PBEsol predicts that Al_In (4-fold site) in Au2CuIn2Sn in P-4m2 (1 in 8) has a DOS within ~0.4 eV of E_F of 0.368 states/eV per atom.

r2SCAN+rVV10 predicts that a TiMnSb(001) slab in P4/nmm (6.0 Å film) has a workfunction of 3.67 eV.

rev-vdW-DF2 gives a neutral As interstitial in La2Pd4GeAs3 in P-4m2 (30-atom cell, from the pure elements) (remark: doubtful: it includes the strain energy of another functional's geometry) a formation enthalpy of 2.71 eV.

r2SCAN predicts that neutral V_Pb (site 2 of 8) in ordered PbS0.625Se0.375 in Pmm2 (32-atom cell) has a computed largest E_g near the Fermi energy of 0.792 eV and a computed electronic gap between occupied and empty levels of 0.000 eV.

rVV10 predicts that an isolated sheet of magnesium iodide in P3m1 (4 layers) has a computed bandgap of 3.28 eV.

PET-OMat-S (machine-learned potential) predicts that In_Pb (site 2 of 2) in Pb6Se5 in C2/m (1 in 18) has a ΔE_sub of 0.01 eV.

PET-OMat-S (machine-learned potential) predicts that an Au5Cu(010) slab in Amm2 (7.1 Å film) has a surface energy γ of 0.91 J/m².

HSE06 predicts that neutral V_Li (site 2 of 5) in Li8TeSe3O16 in P2 (28-atom cell) has a computed largest E_g near the Fermi energy of 1.906 eV, a computed electronic gap between occupied and empty levels of 1.906 eV, a net magnetic moment of the simulation cell (spin only) of 1 μ_B and a largest on-site spin moment of 0.678 μ_B.

r2SCAN+rVV10 gives neutral V_Cd in CdRhF6 in R-3 (32-atom cell) a net magnetic moment of the simulation cell (spin only) of 6 μ_B and a largest on-site spin moment of 0.911 μ_B.

PET-OMat-S (machine-learned potential) gives FeRu2Sn3 in Imma an E_f of -0.07 eV per atom.

r2SCAN gives P_Te (site 1 of 2) in Y8BTe4Se3 in R-3m (1 in 8) a DOS within ~0.4 eV of E_F of 0.324 states/eV per atom.

HSE06 gives a Mg2Cd2HgS5(010) slab in Cm (4.1 Å film) a ⟨d_NN⟩ of 2.396 Å, a slab thickness between the outermost nuclei of 2.655 Å and a shortest interatomic distance of 2.367 Å.

r2SCAN predicts that a ZrMnPt2(100) slab in I-4m2 (7.8 Å film) has a workfunction of 4.38 eV.

HISS gives a K2NaCdF6(100) slab in I4/m (6.0 Å film) (remark: doubtful: it includes the strain energy of another functional's geometry) a surface energy γ of 0.35 J/m².

r2SCAN gives Sr2Ag4ZnSn3 in P-4m2 a unit-cell edge length a of 4.642 Å and a c lattice constant of 11.37 Å.

PBEsol predicts that a RuIrO4(010) slab in Cmmm (9.5 Å film) has a DOS within ~0.2 eV of E_F of 0.576 states/eV per atom.

PBEsol gives LiSrSb in P4/nmm an elastic constant C44 of 26.33 GPa, a polycrystalline Poisson's ratio ν (Hill average) of 0.214, a longitudinal wave velocity of the polycrystalline aggregate of 3.954 km/s, a transverse elastic wave velocity in the polycrystal of 2.386 km/s and a Debye temperature Θ_D from the average sound velocity of 262.1 K.

HISS predicts that Ba_K in KTiF2Cl2 in P4/mmm (1 in 4) has a DOS within ~0.4 eV of E_F of 0.150 states/eV per atom, a near-E_F spin polarization of 100 %, a net magnetic moment of the simulation cell (spin only) of 5 μ_B and a largest on-site spin moment of 0.962 μ_B.

rVV10 gives neutral V_Ag in Ag2TcI6 in R-3 (36-atom cell, from the pure elements) a formation enthalpy of 0.40 eV.

LDA gives ordered Ta1.5Nb0.5Ru in Amm2 (remark: doubtful: the average over energy may be far from the value at the Fermi level itself, and can even change the other way) a DOS within ~0.4 eV of E_F of 0.794 states/eV per atom.

HSE06 predicts that Cd_Y in yttrium hexaboride in Pm-3m (1 in 8) has a DOS within ~0.4 eV of E_F of 0.119 states/eV per atom.

HSE06 predicts that a Cu2ZnSiS3Se(010) slab in Cm (7.4 Å film) has a ⟨d_NN⟩ of 2.192 Å, a slab thickness between the outermost nuclei of 7.671 Å and a shortest interatomic distance of 2.054 Å.

MS-PBEl gives Al_Si in Y3Si2 in P4/mbm (12.5% Al) a DOS within ~0.4 eV of E_F of 0.778 states/eV per atom.

PBEsol gives neutral O_i in tantalum(V) oxide in Cmmm (28-atom cell) a greatest distance moved by any host atom of 0.725 Å.

r2SCAN gives neutral Al_Sr in SrCaAuAl in Amm2 (24-atom cell, from the pure elements) a formation enthalpy of 0.70 eV.

HSE06 gives Cd4TeS2Se in Cm a theoretical density of 5.213 g/cm³, a ⟨d_NN⟩ of 2.607 Å, a unit-cell edge length a of 15.99 Å, a b-axis length of 4.336 Å, a c lattice constant of 7.496 Å and a conventional unit cell angle β of 118.0 deg.

HSE06 gives a Fe2CoPtB2(110) slab in Fmm2 (7.4 Å film) a DOS within ~0.2 eV of E_F of 0.222 states/eV per atom, a near-E_F spin polarization of 3.59 % and a largest on-site spin moment of 3.217 μ_B.

MS-B86bl gives a neutral W vacancy (site 2 of 2) in NbW2S3Se3 in P3m1 (36-atom cell, from the pure elements) (remark: doubtful: it includes the strain energy of another functional's geometry) a formation enthalpy of 5.17 eV.

HSE06 predicts that an Ag8Cu(0001) slab in R-3 (20.8 Å film) has a DOS within ~0.2 eV of E_F of 0.237 states/eV per atom.

SCAN+rVV10 predicts that Hg_Tl in Tl3TaS4 in I-43m (1 in 12) (remark: doubtful: it includes the strain energy of another functional's geometry) has a ΔE_sub of 1.64 eV.

MACE-MPA-0 (machine-learned potential) gives Zr5NO2 in C2/c an arithmetic mean of the Voigt and Reuss shear moduli of 86.73 GPa, a VRH Young's modulus of 224.5 GPa, a polycrystalline Poisson's ratio ν (Hill average) of 0.294, a longitudinal wave velocity of the polycrystalline aggregate of 6.593 km/s, a transverse elastic wave velocity in the polycrystal of 3.561 km/s and a Debye temperature Θ_D from the average sound velocity of 477.3 K.

MACE-MPA-0 (machine-learned potential) gives Na3LiS4 in C222 a volume per atom of 26.6 Å3/atom.